compound; symmetry; case; theory; result
IF3; P-1; -; HSE06+D3; volume 18 A^3/atom
VPt₂SSe₅; P3m1; no spin; rVV10; "electronic density of states near the Fermi level (within about 0.4 eV) 0.552 states/eV per atom; energy relative to the ferromagnetically initialized configuration 217.4 meV per V atom"
AgAuCl₄; C2/m; -; PET-MAD-S 1.6+D3(BJ) (machine-learned potential); E_f -0.5 eV/atom
Ti₄AlN₃ MAX phase; -; +2% biaxial strain in the (10-10) plane; MACE-MPA-0 (machine-learned potential); "E_strained − E_unstrained 12.17 meV/atom; mean in-plane stress σ∥ (positive = tensile) 8.232 GPa"